When cubic CuCo₂Nb [Fm3̄m] (-0.75% biaxial strain in the (001) plane) is calculated with DFT-LDA, the average DOS within approximately ±0.2 eV of the Fermi level is 0.357 states/eV per atom, the Fermi-surface average of v_F is 3.670 10⁵ m/s, the strain-induced change in total energy is 0.162 meV atom⁻¹ and the average in-plane stress (tensile positive) is -0.186 GPa.
We ran DFT (PBEsol) on hexagonal AlSb [P6₃/mmc] (+1% biaxial strain in the (0001) plane) and found that its average DOS within approximately ±0.2 eV of the Fermi level is 0.376 states/eV per atom, its Fermi-surface average of v_F is 8.189 10⁵ m/s and its average in-plane stress (tensile positive) is 0.843 GPa.
When hexagonal W₃Ta₂N₅ [P6̄m2] is calculated with AM05, the average DOS within approximately ±0.2 eV of the Fermi level is 0.376 states/eV per atom.
When NbW2Si6 [C222] is calculated with r2SCAN meta-GGA, the average DOS within approximately ±0.2 eV of the Fermi level is 0.230 states/eV per atom.
When trigonal Ti₄Ta₂C₃ [P3m1] is calculated with r2SCAN+SOC, the average DOS within approximately ±0.2 eV of the Fermi level is 0.867 states/eV per atom.
We ran TPSS on trigonal IrLaCa [P3m1] and found that its average DOS within approximately ±0.2 eV of the Fermi level is 0.454 states/eV per atom and its Fermi-surface average of v_F is 3.057 10⁵ m/s.
When tetragonal Ni₅AsTe₂ [I4/mmm] is calculated with HISS, the average DOS within approximately ±0.2 eV of the Fermi level is 0.382 states/eV per atom.
We ran vdW-DF-cx on hexagonal CuRuNb [P6₃/mmc] and found that its average DOS within approximately ±0.2 eV of the Fermi level is 0.719 states/eV per atom.
When cubic Ru₄ZrMg [F4̄3m] (on the lattice of MgZrCo4) is calculated with DFT (PBEsol), the average DOS within approximately ±0.2 eV of the Fermi level is 0.787 states/eV per atom.
We ran DFT-LDA on trigonal Ga₃AsSb₂ [P3m1] and found that its average DOS within approximately ±0.2 eV of the Fermi level is 0.038 states/eV per atom.
We ran DFT (PBEsol) on Si5C [I-4m2] (on the lattice of Ge5C) and found that its average DOS within approximately ±0.2 eV of the Fermi level is 0.045 states/eV per atom.
When orthorhombic Ni₂Nb [Immm] (on the lattice of NbPt2) is calculated with LAK, the average DOS within approximately ±0.2 eV of the Fermi level is 0.929 states/eV per atom and the Fermi-surface average of v_F is 3.612 10⁵ m/s.
We ran DFT-LDA on tetragonal LuLaCa₂ [P4mm] and found that its average DOS within approximately ±0.2 eV of the Fermi level is 1.222 states/eV per atom and its Fermi-surface average of v_F is 1.780 10⁵ m/s.
We ran N12 on trigonal Pb₂AlYMg [P3m1] and found that its average DOS within approximately ±0.2 eV of the Fermi level is 0.253 states/eV per atom.
When VIr2Zn [P4/mmm] (at 8 GPa) is calculated with r2SCAN+D3(BJ), the average DOS within approximately ±0.2 eV of the Fermi level is 0.698 states/eV per atom and the Fermi-surface average of v_F is 5.239 10⁵ m/s.
We ran PBEsol+SOC on NiAs-type CoS and found that its average DOS within approximately ±0.2 eV of the Fermi level is 0.846 states/eV per atom.